crystal  space group  case  functional  remark  electron affinity χ [eV]
ZrPt2S2Se4  Cm  sheet, 2 layers  rVV10  doubtful  5.16